Computed values

[r²SCAN+rVV10//rev-vdW-DF2] reaction MoHCp2* → MoH(Cp)* + (Cp)* on Si-terminated tetragonal MoSi2(112) (remark: this method puts whole depositions too far uphill; the surface itself rearranges): reaction energy (each species adsorbed separately) = -1.53 eV
[RPBE//rev-vdW-DF2] BHOC(CF3)(CHC(CF3)(O))(a) → BOC(CF3)(CHC(CF3)(O))(a) + H(a) on rhodium(211) (remark: not checked against measurements): reaction energy (each species adsorbed separately) = -0.61 eV
[RPBE//rev-vdW-DF2] reaction Mo(N(CH3)2)2* → Mo(CH3NCH2)(N(CH3)2)* + H* on Mo(110) (remark: this method puts whole depositions too far uphill): reaction energy (each species adsorbed separately) = -0.55 eV
[r²SCAN+rVV10] clean Ru(0001), reaction [C5H7O2]* + Ru(tmm)(CO)3 → [C5H7O2]Ru(tmm)(CO)2* + CO (Ru(tmm)(CO)3 = tricarbonyl(trimethylenemethane)ruthenium) at a full inhibitor layer of acetylacetone (enol) (bound by Hacac → C5H7O2* + ½ H2; 2.5 per nm²), less one molecule per cell,, slab cell with a surface area of 1.57 nm² (remark: not checked against measurements; other bonds change too): reaction energy (from the separated reactants to the adsorbed products) = -0.92 eV, reaction energy (from the separated reactants to the separated products) = -0.30 eV
[optB88-vdW//r²SCAN+rVV10] bare TiN(100), reaction [C5H7O2]* + Mo(NMe2)4 → NMe2* + [C5H7O2]Mo(NMe2)3* (Mo(NMe2)4 = tetrakis(dimethylamido)molybdenum) at a full inhibitor layer of acetylacetone (enol) (bound by Hacac → C5H7O2* + ½ H2; 3.4 per nm²), less one molecule per cell,, 1.78 nm² cell (remark: not checked against measurements; other bonds change too): reaction energy (from the separated reactants to the adsorbed products) = 0.18 eV
[ωB97M-V//r²SCAN+rVV10] hydroxylated monoclinic ZrO2(-111), with 4.5 bridging OH per nm², reaction MoO2Br2 → MoO2Br* + Br*, 1.33 nm² cell (remark: not checked against measurements): reaction energy (from the separated reactants to the adsorbed products) = -2.69 eV
[RPBE//r²SCAN+rVV10] clean Cu(111), reaction C4H10N* + H2 → BuNH2 + H* at a full inhibitor layer of butylamine (bound by BuNH2 → C4H10N* + ½ H2; 6.1 per nm²), slab cell with a surface area of 1.48 nm² (remark: r2SCAN+rVV10 missed its lab check on layers' densities and losses): reaction energy (from the separated reactants to the adsorbed products) = -0.42 eV, reaction energy (from the separated reactants to the separated products) = -1.58 eV, reaction energy (from the separated reactants to the separated products, with the surface annealed) = -1.69 eV, desorption energy of the gaseous product = -1.17 eV
[r²SCAN+rVV10//rev-vdW-DF2] bond-scission step acac(ad) → CH3C(O)CC(CH3)O(ad) + H(ad) on the Ir(211) facet, acac: acetylacetonate (remark: not checked against measurements): reaction energy (each species adsorbed separately) = -0.44 eV
[optB88-vdW//rev-vdW-DF2] elementary step CH3OH* + * → CH3* + OH* on Co(0001) (remark: not checked against measurements): reaction energy (each species adsorbed separately) = -0.88 eV
[r²SCAN+rVV10//rev-vdW-DF2] surface decomposition of SiHI* to SiI* + H* on the Si termination of Mo5Si3(110) (remark: not checked against measurements): reaction energy (each species adsorbed separately) = -0.31 eV
[HSE06-D3(BJ)//r²SCAN+rVV10] α-cristobalite SiO2(101) with 4.9 single Si-OH groups per nm², reaction O-InMe2* + O3 → O-InMe(CH2-OOOH)* (oxidant's insertion; following O-H* + InMe3 → O-InMe2* + CH4; the grafted In is bonded to one O and one OH of the surface), lateral cell area of 1.63 nm² (remark: not checked against measurements): reaction energy (from the separated reactants to the product) = -1.99 eV, reaction energy (from the separated reactants to the product, at the best site found) = -2.35 eV
[rev-vdW-DF2//r²SCAN+rVV10] clean W(110), reaction iPrOH → C3H7O* + H* (by C-H scission; iPrOH = isopropanol), slab cell with a surface area of 1.13 nm² (remark: not checked against measurements): reaction energy (from the separated reactants to the adsorbed products) = -1.55 eV
[r²SCAN+rVV10//rev-vdW-DF2] dissociation of adsorbed TiF4 into adsorbed TiF3 and an adsorbed F atom on Al-terminated γ-TiAl(110) (remark: this method puts whole depositions too far uphill; the energy of spin polarization is rev-vdW-DF2's; the slab's lower magnetic state isn't used): reaction energy (each species adsorbed separately) = 1.01 eV
[optB88-vdW//rev-vdW-DF2] the reaction Mo(HCl)(NH)Cl4* → Mo(NH)Cl4* + HCl* on Mo/N-terminated β-Mo2N(001) (remark: this method puts whole depositions too far uphill): reaction energy (each species adsorbed separately) = -1.49 eV
[optB88-vdW//rev-vdW-DF2] reaction Ti(N(CH3)2)2(Cp)* → Ti(N(CH3)2)(Cp)* + N(CH3)2* on Si-terminated C49-TiSi2(021) (axes a < c < b) (remark: this method puts whole depositions too far uphill): reaction energy (each species adsorbed separately) = -0.83 eV
[HSE06-D3(BJ)//r²SCAN+rVV10] Si(100)-(2×1), with one F on each dimer atom, etch step (*Si)2GeF2 → the surface without it + GeF2(g) (GeF2 leaving; once the site has reacted with 1 F2; Ge in place of the reacting Si atom), 1.18 nm² cell (remark: not checked against measurements): reaction energy (to the adsorbed products, before desorption) = 1.83 eV